Relaxed structures from a DFT study of these cases:
- the sublimation La2(C5H4Me)4(OiPr)2(s) → La2(C5H4Me)4(OiPr)2(g); molecular crystal, hypothetical packing copied from the Y analogue
- the sublimation 1/2 La2(C5H4Me)4(OiPr)2(s) → LaC15H21O(g); molecular crystal, hypothetical packing copied from the Y analogue
- solid La2(C5H4Me)4(OiPr)2; molecular crystal, hypothetical packing copied from the Y analogue
- gaseous La2(C5H4Me)4(OiPr)2; hypothetical packing copied from the Y analogue
- gaseous LaC15H21O, the monomer of La2(C5H4Me)4(OiPr)2; hypothetical packing copied from the Y analogue

They can include metastable forms, forms that only their symmetry keeps from distorting, and reference structures, such as a clean host or a free molecule. Many lattices were held, and may come from another functional.

The crystal (LaC15H21O), relaxed in rev-vdW-DF2 with the lattice free:
{"group": "P2_1/c", "cell": {"a": 9.802, "b": 12.558, "c": 14.671, "beta": 123.18}, "sites": [["C", "4e", 0.0212, 0.6145, 0.7684], ["C", "4e", 0.0847, 0.6725, 0.7162], ["C", "4e", 0.1141, 0.6442, 0.8803], ["C", "4e", 0.1208, 0.0389, 0.785], ["C", "4e", 0.1829, 0.0668, 0.1429], ["C", "4e", 0.1868, 0.1139, 0.5452], ["C", "4e", 0.2089, 0.1537, 0.2126], ["C", "4e", 0.2154, 0.7373, 0.7952], ["C", "4e", 0.233, 0.7199, 0.8967], ["C", "4e", 0.3213, 0.2427, 0], ["C", "4e", 0.3365, 0.0303, 0.1667], ["C", "4e", 0.3418, 0.1494, 0.5534], ["C", "4e", 0.3652, 0.5573, 0.6095], ["C", "4e", 0.3794, 0.1723, 0.2793], ["C", "4e", 0.4579, 0.0964, 0.2513], ["H", "4e", 0.0396, 0.6681, 0.6299], ["H", "4e", 0.0647, 0.0327, 0.082], ["H", "4e", 0.0858, 0.1089, 0.4586], ["H", "4e", 0.0969, 0.6136, 0.9428], ["H", "4e", 0.1014, 0.5307, 0.2332], ["H", "4e", 0.1142, 0.1983, 0.2137], ["H", "4e", 0.1442, 0.0084, 0.8627], ["H", "4e", 0.1534, 0.1715, 0.5863], ["H", "4e", 0.2031, 0.0349, 0.5827], ["H", "4e", 0.2292, 0.2491, 0.9119], ["H", "4e", 0.234, 0.0782, 0.8028], ["H", "4e", 0.2631, 0.6144, 0.5709], ["H", "4e", 0.2806, 0.1827, 0.0348], ["H", "4e", 0.2897, 0.7095, 0.2807], ["H", "4e", 0.3223, 0.7427, 0.474], ["H", "4e", 0.3787, 0.5255, 0.5445], ["H", "4e", 0.4109, 0.5891, 0.2116], ["H", "4e", 0.4369, 0.2156, 0.012], ["H", "4e", 0.4394, 0.1579, 0.6426], ["H", "4e", 0.4396, 0.2323, 0.343], ["H", "4e", 0.4778, 0.602, 0.6659], ["La", "4e", 0.3329, 0.5251, 0.8525], ["O", "4e", 0.3923, 0.0708, 0.507]]}

A free molecule (30 C, 42 H, 2 La and 2 O atoms), relaxed in rev-vdW-DF2:
76
pbc="F F F"
H 0.006 1.93 -3.112
H -1.6 2.328 -3.787
H -1.058 3.084 -2.26
H -3.527 0.47 -1.087
H -3.175 2.22 -1.09
H -3.728 1.42 -2.588
H -0.006 -1.93 3.112
H 1.6 -2.328 3.787
H 1.058 -3.084 2.26
H 3.527 -0.47 1.087
H 3.175 -2.22 1.09
H 3.728 -1.42 2.588
H 3.391 -4.395 -2.902
H 1.724 -4.785 -2.438
H 2.861 -4.134 -1.232
H -3.908 -3.305 -3.246
H -2.463 -2.542 -3.931
H -3.587 -1.593 -2.923
H -3.391 4.395 2.902
H -1.724 4.785 2.438
H -2.861 4.134 1.232
H 3.908 3.305 3.246
H 2.463 2.542 3.931
H 3.587 1.593 2.923
H -1.645 0.102 -2.705
H 1.645 -0.102 2.705
H 0.49 -0.298 -4.384
H 2.269 0.691 -2.599
H -1.604 -3.007 1.474
H -0.112 -4.715 0.004
H -0.49 0.298 4.384
H -2.269 -0.691 2.599
H 0.112 4.715 -0.004
H 1.604 3.007 -1.474
H 0.57 -2.992 -4.227
H 3.446 -1.398 -1.366
H -3.307 -1.744 -0.193
H -0.902 -4.497 -2.571
H -0.57 2.992 4.227
H -3.446 1.398 1.366
H 0.902 4.497 2.571
H 3.307 1.744 0.193
O -0.886 0.753 -0.879
O 0.886 -0.753 0.879
C -1.039 2.156 -2.855
C -3.111 1.294 -1.684
C 1.039 -2.156 2.855
C 3.111 -1.294 1.684
C 2.539 -4.062 -2.284
C -3.105 -2.577 -3.035
C -2.539 4.062 2.284
C 3.105 2.577 3.035
C -1.656 1.017 -2.05
C 1.656 -1.017 2.05
C 1.117 -0.881 -3.709
C 2.053 -0.362 -2.78
C -1.671 -3.152 0.397
C -0.884 -4.044 -0.375
C -1.117 0.881 3.709
C -2.053 0.362 2.78
C 0.884 4.044 0.375
C 1.671 3.152 -0.397
C 1.158 -2.298 -3.626
C 2.669 -1.461 -2.127
C -2.56 -2.484 -0.482
C -1.297 -3.928 -1.729
C -1.158 2.298 3.626
C -2.669 1.461 2.127
C 1.297 3.928 1.729
C 2.56 2.484 0.482
C 2.121 -2.665 -2.647
C -2.335 -2.962 -1.803
C -2.121 2.665 2.647
C 2.335 2.962 1.803
La 0.003 -1.485 -1.177
La -0.003 1.485 1.177

A free molecule (30 C, 42 H, 2 La and 2 O atoms), relaxed in rev-vdW-DF2:
76
pbc="F F F"
H -3.222 -0.66 -1.875
H -2.324 0.803 -2.363
H -2.63 -0.494 -3.553
H -1.364 -2.756 -3.3
H -0.221 -2.955 -1.94
H -1.977 -2.884 -1.627
H 1.346 1.789 4.492
H 1.441 0.131 3.832
H -0.124 1.005 3.884
H 2.939 2.28 1.084
H 3.262 0.884 2.158
H 3.174 2.541 2.823
H 2.129 3.312 -4.971
H 2.094 1.556 -4.739
H 3.411 2.523 -4.034
H 3.113 -2.35 -4.274
H 2.089 -0.919 -4.455
H 1.452 -2.381 -3.66
H -3.028 -5.092 1.688
H -3.866 -3.537 1.85
H -2.987 -3.931 0.352
H -2.895 3.832 2.272
H -1.534 3.087 3.128
H -1.488 3.261 1.355
H -0.287 -0.594 -2.782
H 0.756 2.663 2.228
H -1.28 2.93 -1.153
H 0.905 3.908 0.091
H 3.356 -1.336 0.877
H 4.67 0.669 -0.378
H 0.204 -2.007 4.4
H 1.552 -2.613 2.133
H -4.225 -1.165 3.132
H -4.478 -0.752 0.478
H -0.521 2.07 -3.604
H 3.011 3.631 -1.587
H 1.987 -2.723 -0.984
H 4.096 0.512 -3.01
H -2.366 -2.749 4.06
H -0.196 -3.74 0.413
H -2.861 0.921 4.173
H -3.265 1.592 -0.115
O -0.743 -0.622 -0.75
O 0.676 0.809 1.322
C -2.394 -0.285 -2.498
C -1.163 -2.482 -2.253
C 0.962 1.115 3.71
C 2.741 1.851 2.082
C 2.331 2.51 -4.241
C 2.342 -1.744 -3.768
C -2.958 -4.016 1.451
C -2.141 3.028 2.212
C -1.092 -0.967 -2.087
C 1.243 1.671 2.316
C -0.269 2.957 -1.559
C 0.878 3.466 -0.904
C 3.329 -1.117 -0.19
C 4.011 -0.062 -0.847
C -0.217 -2.456 3.501
C 0.491 -2.779 2.316
C -3.832 -0.316 2.576
C -3.963 -0.098 1.183
C 0.133 2.49 -2.839
C 1.986 3.312 -1.782
C 2.602 -1.841 -1.169
C 3.707 -0.142 -2.231
C -1.57 -2.846 3.323
C -0.429 -3.368 1.41
C -3.104 0.775 3.119
C -3.325 1.134 0.872
C 1.529 2.718 -2.989
C 2.836 -1.244 -2.44
C -1.71 -3.412 2.027
C -2.799 1.685 2.068
La 1.29 0.673 -0.992
La -1.225 -0.657 1.552

A free molecule (30 C, 42 H, 2 La and 2 O atoms), relaxed in rev-vdW-DF2:
76
pbc="F F F"
H 2.377 -2.77 0.28
H 3.078 -3.355 -1.256
H 3.508 -1.734 -0.635
H 1.076 -0.959 -3.427
H 2.746 -0.691 -2.854
H 2.269 -2.289 -3.493
H -2.376 2.778 -0.263
H -3.071 3.359 1.278
H -3.507 1.742 0.652
H -1.069 0.952 3.435
H -2.743 0.694 2.869
H -2.255 2.289 3.508
H -4.292 -3.613 2.81
H -4.525 -3.204 1.1
H -4.239 -1.918 2.298
H -2.222 -3.642 -4.288
H -1.546 -4.229 -2.76
H -0.638 -3.057 -3.752
H 4.276 3.583 -2.841
H 4.525 3.156 -1.137
H 4.21 1.884 -2.343
H 2.239 3.675 4.269
H 1.567 4.251 2.735
H 0.652 3.095 3.737
H 0.733 -2.638 -1.594
H -0.726 2.634 1.603
H 0.344 -4.374 0.501
H 0.78 -2.475 2.382
H -2.986 1.011 -1.96
H -4.607 -0.746 -0.702
H -0.325 4.386 -0.483
H -0.803 2.486 -2.354
H 4.601 0.729 0.705
H 2.971 -1.006 1.984
H -2.325 -4.658 0.216
H -1.621 -1.613 3.253
H -1.262 -0.393 -3.487
H -3.875 -3.235 -1.46
H 2.351 4.644 -0.232
H 1.579 1.599 -3.253
H 3.887 3.229 1.44
H 1.261 0.425 3.502
O 0.985 -0.741 -0.774
O -0.987 0.739 0.781
C 2.691 -2.469 -0.73
C 1.925 -1.425 -2.905
C -2.688 2.473 0.747
C -1.917 1.423 2.917
C -3.953 -2.941 2.003
C -1.644 -3.336 -3.4
C 3.939 2.908 -2.035
C 1.659 3.364 3.383
C 1.526 -1.847 -1.494
C -1.522 1.845 1.505
C -0.419 -3.81 1.037
C -0.19 -2.821 2.026
C -2.945 -0.073 -2.046
C -3.791 -0.996 -1.381
C 0.427 3.814 -1.028
C 0.175 2.825 -2.012
C 3.789 0.99 1.384
C 2.937 0.08 2.059
C -1.824 -3.959 0.885
C -1.454 -2.364 2.481
C -2.035 -0.813 -2.842
C -3.406 -2.304 -1.777
C 1.834 3.949 -0.894
C 1.429 2.354 -2.481
C 3.412 2.305 1.768
C 2.034 0.834 2.85
C -2.472 -3.066 1.78
C -2.316 -2.199 -2.682
C 2.463 3.047 -1.794
C 2.324 2.216 2.676
La -1.272 -1.395 -0.17
La 1.269 1.394 0.175

A free molecule (15 C, 21 H, 1 La and 1 O atoms), relaxed in rev-vdW-DF2:
38
pbc="F F F"
H 3.306 -2.139 1.091
H 3.677 -3.434 -0.083
H 1.991 -3.161 0.447
H 2.025 -1.623 -3.005
H 1.233 -2.858 -1.985
H 2.901 -3.12 -2.573
H -2.75 -1.098 -2.991
H -2.346 -1.592 -1.34
H -1.102 -1.638 -2.616
H -2.596 2.527 3.588
H -2.966 2.184 1.888
H -1.763 3.427 2.308
H 3.693 -1.194 -1.192
H -1.84 3.354 -0.423
H 0.158 3.212 -2.238
H 2.034 0.185 3.059
H 0.203 -1.721 2.535
H -3.074 0.95 -0.362
H 0.164 0.714 -3.273
H 0.766 2.579 3.053
H -2.194 -0.502 2.201
O 1.821 -0.658 -0.539
C 2.942 -2.662 0.194
C 2.192 -2.36 -2.205
C -1.956 -1.064 -2.226
C -2.15 2.433 2.583
C 2.721 -1.672 -0.948
C -1.569 2.479 -1.012
C -0.515 2.401 -1.96
C 0.974 0.35 2.867
C 0.013 -0.649 2.594
C -2.213 1.216 -0.977
C -0.522 1.095 -2.517
C 0.31 1.609 2.844
C -1.242 -0.006 2.398
C -1.568 0.353 -1.909
C -1.067 1.393 2.574
La 0.309 0.691 0.151

A free molecule (15 C, 21 H, 1 La and 1 O atoms), relaxed in rev-vdW-DF2:
38
pbc="F F F"
H 0.964 -3.332 1.32
H 2.671 -3.738 1.652
H 2.197 -3.117 0.044
H 3.824 -0.109 1.658
H 3.896 -1.197 0.245
H 4.402 -1.787 1.856
H -2.317 -1.431 3.664
H -0.706 -0.704 3.496
H -1.102 -2.198 2.62
H -1.71 3.262 -3.762
H -1.862 3.57 -2.022
H -2.621 2.131 -2.744
H 2.05 -1.542 2.68
H -2.959 2.358 0.145
H -3.324 0.086 -1.268
H 1.648 -0.598 -2.866
H 2.75 1.548 -1.663
H -1.904 1.68 2.544
H -2.49 -1.984 0.262
H -0.919 0.016 -3.474
H 0.864 3.489 -1.541
O 1.339 -0.728 0.93
C 2.006 -3.034 1.127
C 3.68 -1.147 1.324
C -1.504 -1.227 2.946
C -1.729 2.774 -2.772
C 2.244 -1.597 1.587
C -2.71 1.349 0.474
C -2.901 0.16 -0.267
C 1.146 0.345 -2.652
C 1.725 1.471 -2.024
C -2.145 0.992 1.731
C -2.456 -0.928 0.537
C -0.209 0.663 -2.957
C 0.726 2.483 -1.941
C -2.001 -0.42 1.782
C -0.468 1.995 -2.537
La -0.098 0.445 -0.138

A free molecule (15 C, 21 H, 1 La and 1 O atoms), relaxed in rev-vdW-DF2:
38
pbc="F F F"
H 2.097 -2.925 0.92
H 3.251 -2.853 2.281
H 3.333 -1.636 0.974
H 1.695 0.272 3.801
H 3.092 0.268 2.689
H 3.007 -0.919 4.025
H -2.287 -3.878 0.7
H -1.664 -2.673 1.846
H -0.562 -3.452 0.691
H -1.346 3.944 -3.224
H -2.434 3.215 -2.029
H -1.729 2.215 -3.322
H 1.006 -1.975 2.954
H -3.411 0.742 -1.453
H -1.624 -0.37 -3.145
H 2.756 1.647 -1.022
H 1.61 3.038 0.983
H -3.413 -0.719 0.825
H -0.529 -2.511 -1.903
H 1.004 1.564 -3.085
H -0.847 3.82 0.151
O 0.889 -0.608 1.422
C 2.649 -2.245 1.587
C 2.413 -0.374 3.274
C -1.576 -3.041 0.812
C -1.522 3.037 -2.62
C 1.68 -1.338 2.343
C -2.788 -0.128 -1.249
C -1.852 -0.71 -2.135
C 1.759 2.088 -1.035
C 1.159 2.818 0.015
C -2.78 -0.892 -0.047
C -1.271 -1.833 -1.478
C 0.83 2.03 -2.114
C -0.14 3.211 -0.416
C -1.853 -1.959 -0.19
C -0.341 2.743 -1.742
La -0.261 0.389 -0.083
